P42/nmc tetragonal ZrO2 containing 6.25% scandium and 6.25% vanadium on the metal sites (0 GPa, Zr28Sc2V2O64 quasirandom supercell, single configuration) was studied in r2SCAN+rVV10, where its cell volume per cation equals 33.55 Å3.
Ce-doped tetragonal ZrO2 (P42/nmc) with 6.25% of the cation sites substituted (coherent with the (111) plane of the polar phase at -3% biaxial strain, in its own most stable orientation, one SQS supercell (Zr30Ce2O64)) was studied in r2SCAN+rVV10 (remark: the tetragonal cell is distorted, and is tetragonal only on average), where its cell volume per cation equals 34.87 Å3 and its average in-plane stress (positive = tensile, negative = compressive) equals 0.0 GPa.
tetragonal (P42/nmc) HfO2 with Ti on 6.25% of the cation sites (clamped to the polar phase's (111) plane at -1% biaxial strain, in its own lowest orientation, one quasi-random Hf30Ti2O64 cell) was studied in r2SCAN+rVV10 (remark: the tetragonal cell is distorted, and is tetragonal only on average), where its cell volume per cation equals 33.08 Å3 and its average in-plane stress (positive = tensile, negative = compressive) equals -0.1 GPa.
zb-ZnO:In with In on 4.17% of cation sites and compensating cation vacancies on 2.08% (0 GPa, Zn45In2O48 quasirandom supercell, single configuration) was studied in r2SCAN+rVV10, where its cell volume per cation equals 23.65 Å3.
Within r2SCAN+rVV10, tetragonal (P42/nmc) Hf0.5Zr0.5O2 with Mg on 3.12% of the cation sites and compensating vacancies on 1.56% of the O sites (clamped to the polar phase's (111) plane at 0% biaxial strain, in its own lowest orientation, one quasi-random Zr16Hf15MgO63 cell) is found to have a cell volume per cation of 33.20 Å3 and an average in-plane stress (positive = tensile, negative = compressive) of 0.0 GPa.
Within r2SCAN+rVV10, hexagonal wurtzite GaN with a cation-site Mg fraction of 2.08% and an anion-site O fraction of 2.08% (fully relaxed, one Ga47MgN47O SQS, lowest unconstrained polarization switching pathway found for 48 f.u.) is found to have a transition-state volume per cation of 23.20 Å3, a c/a at the transition state of 1.640 and a calculated Eg (at the transition state) of 2.16 eV.
silicon-doped Pca2_1 ZrO2 (6.25% of cation sites) with the dopants filling neighbouring cation planes perpendicular to the polar c axis successively (mechanically free Zr30Si2O64 cell, single-domain switching by way of Pbcm, oxygen traversing the cation layers) was studied in r2SCAN+rVV10, where its transition-state volume per cation equals 32.90 Å3 and its calculated Eg (at the transition state) equals 3.67 eV.
Within r2SCAN+rVV10, polar orthorhombic (Pca21) Hf0.5Zr0.5O2 ((001) film at +1% biaxial strain, one quasi-random Hf16Zr16O64 cell) is found to have a cell volume per cation of 33.96 Å3, a mean displacement of the anions along the polar axis from the cubic fluorite positions of 0.278 Å and an average in-plane stress (positive = tensile, negative = compressive) of 4.6 GPa.
polar orthorhombic Hf0.5Zr0.5O2 (space group 29) with cation-site Y at 6.25% and compensating O vacancies on 1.56% of the O sublattice (uniform switching with polar-spacer interchange, (111) film, ε_biax = +2%, one quasirandom Hf15Zr15Y2O63 cell) was studied in r2SCAN+rVV10, where its transition-state volume per cation equals 34.36 Å3 and its calculated Eg (at the transition state) equals 4.05 eV.
Within r2SCAN+rVV10, Ti-alloyed polar Pca2₁ ZrO2 with Ti on 6.25% of cation sites ((111) film, biaxial strain ε = 0%, one quasi-random cation arrangement in a Zr30Ti2O64 cell) is found to have a cell volume per cation of 33.59 Å3, a mean displacement of the anions along the polar axis from the cubic fluorite positions of 0.280 Å and an average in-plane stress (positive = tensile, negative = compressive) of -0.3 GPa.
hexagonal Al0.67Sc0.33N (layered, basal planes fixed flat) with 18.8% Mg cation-site occupancy and a compensating N-site vacancy fraction of 6.25% (0 GPa, Al23Sc16Mg9N45 quasirandom supercell, single configuration) was studied in r2SCAN+rVV10, where its cell volume per cation equals 22.87 Å3 and its c/a ratio equals 1.220.
polar orthorhombic (Pca21) Hf0.5Zr0.5O2 with N on 1.56% of the anion sites and F on 1.56% of the anion sites (0 GPa, Hf16Zr16O62NF quasirandom supercell, single configuration) was studied in r2SCAN+rVV10, where its cell volume per cation equals 33.58 Å3 and its mean displacement of the anions along the polar axis from the cubic fluorite positions equals 0.285 Å.